Simulation summary

We ran MACE-MPA-0 (machine-learned potential) on the (11-20) face of trigonal In3PAsSb [P3m1] (8.7-Å-thick slab) and found that its surface energy is 0.39 J/m². We ran MACE-MPA-0 (machine-learned potential) on the (110) surface of NiAgCu2 [P4mm] (5.7 Å film) and found that its surface energy is 1.22 J/m². When the (001) face of orthorhombic RhRu2 [Cmcm] (8.5-Å-thick slab) is calculated with PBEsol, the surface energy is 2.84 J/m². When the (10-10) surface of 2H-GaCuO2 [P63/mmc] (13.1 Å film) is calculated with PBE, the surface energy is 0.65 J/m². When the (111) face of cubic NiSi2 [Fm-3m] (9.3-Å-thick slab) is calculated with LDA (remark: doubtful: it includes the strain energy of another functional's geometry), the surface energy is 1.33 J/m². When the (001) face of naquite (FeSi) (8.8-Å-thick slab) is calculated with SCAN (remark: doubtful: it includes the strain energy of another functional's geometry), the surface energy is 2.87 J/m². When the (110) surface of TiMoNi4 [C2/m] (7.5 Å film) is calculated with r2SCAN (remark: doubtful: it includes the strain energy of another functional's geometry), the surface energy is 2.82 J/m². We ran PBEsol on the (100) surface of RuVO4 [Cmmm] (6.5 Å film) and found that its surface energy is 1.08 J/m². When the (110) face of tetragonal Cr2WTiC2 [P4mm] (6.4-Å-thick slab) is calculated with PBEsol (remark: doubtful), the surface energy is 2.29 J/m². We ran PBE on the (11-20) face of rhombohedral Sb [R-3m] (8.8-Å-thick slab) and found that its surface energy is 0.33 J/m². We ran LDA on the (11-20) surface of CdHgTe2 [P3m1] (9.1 Å film) and found that its surface energy is 0.27 J/m². We ran PBEsol on the (010) face of orthorhombic NiSi [Pmmn] (6.6-Å-thick slab) and found that its surface energy is 1.93 J/m². We ran revPBE on the (010) face of orthorhombic MnNa2Cl4 [Pbam] (17.6-Å-thick slab) (remark: doubtful: it includes the strain energy of another functional's geometry) and found that its surface energy is 0.21 J/m². We ran PBEsol on the (10-10) face of rhombohedral VZrN2 [R-3m] (4.5-Å-thick slab) and found that its surface energy is 2.51 J/m². We ran PBE on the (010) face of orthorhombic Zr6CN5 [Cmmm] (13.7-Å-thick slab) (remark: doubtful: it includes the strain energy of another functional's geometry) and found that its surface energy is 1.30 J/m². We ran PBE on the (010) face of FeB-type TiSi [Pnma] (5.4-Å-thick slab) (remark: doubtful: it includes the strain energy of another functional's geometry) and found that its surface energy is 1.92 J/m². We ran PET-OMat-S (machine-learned potential) on the (010) face of monoclinic Ti2BC [P21/m] (9.1-Å-thick slab) and found that its surface energy is 3.22 J/m². We ran rVV10 on the (10-10) face of wurtzite CdSe [P63mc] (11.1-Å-thick slab) (remark: doubtful: it includes the strain energy of another functional's geometry) and found that its surface energy is 0.40 J/m². We ran PBEsol on the (100) face of orthorhombic AlY2Si2 [Immm] (8.2-Å-thick slab) (remark: doubtful: it includes the strain energy of another functional's geometry) and found that its surface energy is 1.65 J/m². When the (001) surface of Zr2TiN3 [I4/mmm] (20.3 Å film) is calculated with PET-OMAD-S (machine-learned potential), the surface energy is 1.17 J/m². When the (001) face of monoclinic Al9Ir2 [P21/c] (13.1-Å-thick slab) is calculated with PBE, the surface energy is 1.65 J/m². When the (100) face of MnP-type SnPd (12.3-Å-thick slab) is calculated with MACE-MPA-0 (machine-learned potential), the surface energy is 1.07 J/m². We ran MACE-MPA-0 (machine-learned potential) on the (100) surface of SnSiO4 [Pmn21] (5.9 Å film) and found that its surface energy is 0.58 J/m². When the (11-20) face of hexagonal NbTaC2 [P-6m2] (9.2-Å-thick slab) is calculated with PBEsol, the surface energy is 2.47 J/m². We ran PBEsol on the (11-20) face of trigonal AlBN2 [P3m1] (7.1-Å-thick slab) and found that its surface energy is 1.14 J/m². We ran PET-OMAD-S (machine-learned potential) on the (10-10) face of α-Zr (13.8-Å-thick slab) and found that its surface energy is 1.70 J/m². In the lab, Zr (α (hcp), P63/mmc) shows a mean surface energy of 1.9 J/m². We ran PBEsol on the (110) surface of V2W3 [C2/m] (12.3 Å film) and found that its surface energy is 3.57 J/m². We ran PBE on the (110) face of cubic AlP (11.7-Å-thick slab) and found that its surface energy is 0.89 J/m². We ran r2SCAN on the (001) face of orthorhombic MoTi2Si6 [C222] (6.5-Å-thick slab) and found that its surface energy is 2.05 J/m². When the (110) surface of β-SbO2 [C2/c] (10.1 Å film) is calculated with LAK (remark: doubtful: it includes the strain energy of another functional's geometry), the surface energy is 1.50 J/m². When the (001) face of tetragonal GaLiO2 [I41/amd] (6.4-Å-thick slab) is calculated with SevenNet-l3i5 (machine-learned potential), the surface energy is 1.00 J/m². We ran PET-OMAD-S (machine-learned potential) on the (311) face of fcc Al (10.9-Å-thick slab) and found that its surface energy is 1.11 J/m². In the lab, Al (Fm-3m) shows a mean surface energy of 1.08 J/m² (solid at melting point).